optB88-vdW//rev-vdW-DF2 predicts that the surface reaction N2H4* → NH2NH* + H* on the (211) face of rhodium at an initial methylcyclopentadienyl (MeCp) coverage of 1.7 nm⁻² (1.78 nm² cell) (remark: the same calculation in rev-vdW-DF2 missed its lab check on clean surfaces' barriers; the layer has a lower arrangement that the search missed; any barrier to entering the layer is left out) has an E_a,app (from the gas-phase reactant) of -0.79 eV.
optB88-vdW//rev-vdW-DF2 predicts that the reaction Ru(Me-amd)2(CO)2* → Ru(CH3NC(CH3)NCH2)(Me-amd)(CO)2* + H* on Ru(0001) precovered with 5.0 CH3 per nm² (1.59 nm² cell, Me-amd: N,N'-dimethylacetamidinate) (remark: the same calculation in rev-vdW-DF2 missed its lab check on clean surfaces' barriers; any barrier to entering the layer is left out) has an E_a,app (from the gas-phase reactant) of -1.76 eV.
r²SCAN+rVV10//rev-vdW-DF2 gives the reaction MoH2(EtCp)2* → MoH(EtCp)2* + H* on Mo(110) precovered with 9.1 H per nm² (1.75 nm² cell) (remark: the same calculation in rev-vdW-DF2 missed its lab check on clean surfaces' barriers) an E_a,app (from the gas-phase reactant) of -4.60 eV and a ΔE_TS relative to the clean surface (gas-phase reference for both) of 0.45 eV.